DFT results

At the r2SCAN+SOC level, tin substituting for phosphorus (Sn_P) (site 1 of 2) in In₆P₂As₃Sb (P3m1, No. 156) (on 1 of 6 sublattice sites) shows a DOS within ~0.4 eV of EF of 0.421 states/eV per atom.

According to HSE, magnesium substituting for aluminum (Mg_Al) in 211 MAX phase Nb₂AlC (25% Mg substitution) has a DOS within ~0.4 eV of EF of 0.339 states/eV per atom.

At the HSE level, Se substituting for S in Sc2InS (R-3m) (1 in 7) shows a DOS within ~0.4 eV of EF of 0.381 states/eV per atom.

According to GGA-PBEsol, Mg substituting for Cu in CaCuO2 (P4/mmm) (12.5% Mg) has a DOS within ~0.4 eV of EF of 0.163 states/eV per atom.

At the r²SCAN level, Zr₂C (C2/m, No. 12) shows a DOS within ~0.4 eV of EF of 0.552 states/eV per atom.

According to GGA-PBEsol, a neutral missing arsenic atom (V_As) (site 2 of 2) in Ca₃Sc₂HfAs₆ (C2/m, No. 12) (simulation box of 36 atoms) has a DOS within ~0.4 eV of EF of 0.302 states/eV per atom.

According to r²SCAN, a neutral Co vacancy (site 1 of 5) in IrCo5 (Cm) (36-atom cell) has a DOS within ~0.4 eV of EF of 0.889 states/eV per atom, a spin polarization P close to the Fermi level of -54.96 %, a net magnetic moment of the simulation cell (spin only) of 56.34 μ_B and a highest spin moment of any atom of 1.985 μ_B.

At the GGA-PBEsol level, CuFe₄Pd₂Ni (P4/mmm, No. 123) shows a DOS within ~0.4 eV of EF of 0.800 states/eV per atom, a spin polarization P close to the Fermi level of -54.00 % and a highest spin moment of any atom of 2.724 μ_B.

At the optB88-vdW level, ordered SrMg₀.₂₅Zn₀.₇₅ (Pmm2, No. 25) shows a DOS within ~0.4 eV of EF of 0.910 states/eV per atom.

According to HSEsol, Hf substituting for Ti in Ti2TaCo3 (P4/mmm) (1 in 8) (remark: doubtful: the cells may be in different spin or electronic states, so their differences needn't come from the stated change) has a DOS within ~0.4 eV of EF of 0.382 states/eV per atom, a spin polarization P close to the Fermi level of 46.15 %, a net magnetic moment of the simulation cell (spin only) of 15.2 μ_B and a highest spin moment of any atom of 1.701 μ_B.

According to GGA-PBEsol, a neutral missing iron atom (V_Fe) (site 1 of 5) in Fe₁₄AlSi (P4/mmm, No. 123) (simulation box of 32 atoms) has a DOS within ~0.4 eV of EF of 0.928 states/eV per atom, a spin polarization P close to the Fermi level of -0.27 %, a net magnetic moment of the simulation cell (spin only) of 56.05 μ_B and a highest spin moment of any atom of 2.384 μ_B.

According to GGA-PBEsol, SrCaPdNiAs₄ (P1, No. 1) has a DOS within ~0.4 eV of EF of 0.372 states/eV per atom and a formation energy referenced to the Amm2 phases of Sr₂PdNiAs₄ and Ca₂PdNiAs₄ of 3.192 meV per atom.

At the r2SCAN+SOC level, lead substituting for silicon (Pb_Si) in Zr₆FeSi₂ (P31m, No. 157) (on 1 of 6 sublattice sites) shows a DOS within ~0.4 eV of EF of 0.998 states/eV per atom.

At the DFT-LDA level, Zr3CuAl3Si2 (P31m) shows a DOS within ~0.4 eV of EF of 0.406 states/eV per atom.

According to GGA-PBEsol, a neutral In-on-Au antisite (site 4 of 4) in Au9CuIn2 (P4/mmm) (24-atom cell) (remark: doubtful) has a DOS within ~0.4 eV of EF of 0.336 states/eV per atom.

According to r²SCAN, neutral titanium on the zinc site (Ti_Zn) (next to 1 Ti, 6 Zn and 7 Zr) in Zr₅TiZn₆ (Cmmm, No. 65) (simulation box of 36 atoms) has a DOS within ~0.4 eV of EF of 0.701 states/eV per atom.